{"compound": "Ga2PAs", "space_group": "P4/mmm, tetragonal", "method": "r2SCAN", "bulk modulus [GPa]": 89}